Calculated properties

* dissociation of adsorbed CH3CHCH into CH2CHCH* and H* on Si-terminated Mo5Si3(110): harmonic transition-state theory on r2SCAN+rVV10//rev-vdW-DF2 (remark: the same calculation in rev-vdW-DF2 missed its lab check on barriers; a much lower path may exist) log10 of the forward rate constant in s⁻¹ (200 °C) 1.6, log10 of the forward rate constant in s⁻¹ (300 °C) 3.4, log10 of the forward rate constant in s⁻¹ (400 °C) 4.7, log10 of the backward rate constant in s⁻¹ (300 °C, per site at unit coverages) 2.2
* clean Si0.5Ge0.5(100) with the p(2×2) buckled-dimer reconstruction, one impact of a neutral 5 eV H atom, perpendicular incidence, aimed at a spot 0.1 Å from the uppermost Si, trajectory missing an Si at 0.9 Å depth by 0.10 Å and an Ge at 3.1 Å depth by 1.97 Å, substrate temperature 0 K, depths below the highest host atom, negative above it: r2SCAN molecular dynamics (remark: one trajectory, not a mean) kinetic energy of the slab (at 11 fs) 0.50 eV, kinetic energy of the slab (at 13 fs) 0.44 eV, kinetic energy of the slab (at 54.2 fs) 0.15 eV
* pristine β-Ga2O3(010), O atom (bonded to H and C, and to Ga of the surface; donating an H bond to O) of intact adsorbed iPrOH, adsorbate coverage of 0.73 per nm²: r2SCAN ΔSCF on r2SCAN+rVV10 geometries (remark: not checked against measurements; the surface is metastable, as it has a lower form) core-level O 1s binding-energy shift (relative to O bonded to H and C in gaseous iPrOH) 0.13 eV, initial-state part of the O 1s shift (relative to O bonded to H and C in gaseous iPrOH) 2.19 eV, final-state (screening) part of the O 1s shift (relative to O bonded to H and C in gaseous iPrOH) -2.06 eV
* dissociation of adsorbed HfNF into adsorbed HfN and F on Hf/N-terminated HfN(100): optB88-vdW//rev-vdW-DF2 (remark: this method puts whole depositions too far uphill) reaction energy (each species adsorbed separately) 0.39 eV
* amorphous In-Ga-O with In:Ga = 1:2, Ga atom (with a share of the trapped electrons; neighbours O at 1.87, 1.92 and 1.95 Å; nearest metal Ga at 2.49 Å; 3.81 Å from the defect) at interstitial H (charge -1; as a hydroxyl; nearest metals Ga at 2.4 Å, In at 2.6 Å, Ga at 2.7 Å, Ga at 2.8 Å and Ga at 3.1 Å): r2SCAN ΔSCF (remark: not checked against measurements; a learned potential made the glass; metals trap two of the electrons, and in HSE06 such forms are almost never as stable as charge +1; includes a lasting rearrangement of the glass; without the cell's charged background, about 0.2 eV higher per unit of positive charge) core-level Ga 2p binding-energy shift (relative to its element's mean in the defect-free film) -0.46 eV
* zinc-blende CdTe (F-43m), Sn on Cd's site, in its lowest form at each charge: hybrid DFT (HSE06) (remark: not checked against measurements) change in formation energy at a hydrostatic volume change of -1.5% (charge 0) 77 meV, change in formation energy at a hydrostatic volume change of +1.5% (charge 0) -75 meV, change in formation energy at -2% biaxial strain in the (001) plane (charge 0) 62 meV, change in formation energy at +2% biaxial strain in the (001) plane (charge 0) -78 meV, change in formation energy at -1% strain under uniaxial stress along [110] (charge 0) 14 meV, change in formation energy at +1% strain under uniaxial stress along [110] (charge 0) -22 meV
* NbC (Fm-3m), interstitial N, under 1 bar each of NH3 and H2, if no compound forms: RPBE on rescaled r2SCAN geometries (remark: not checked against measurements; the defect's cell may have distorted, which slightly raises its energy) log10 of the solubility in N atoms per host atom (100 °C) -59.4, log10 of the solubility in N atoms per host atom (400 °C) -31.8, log10 of the solubility in N atoms per host atom (800 °C) -18.8
* amorphous In-Ga-O with In:Ga = 1:1, In atom (bonded to 5 O; 3.56 Å from the defect) at an O vacancy (charge +2; the missing O was bonded to 1 In and 2 Ga; nearest metals Ga at 2.1 Å, In at 2.3 Å, Ga at 2.4 Å, Ga at 3.0 Å and In at 3.5 Å): HSE06 on r2SCAN geometries (remark: such values missed their lab check, which had only other elements; a learned potential made the glass) quadrupole coupling C_Q of ¹¹⁵In -253 MHz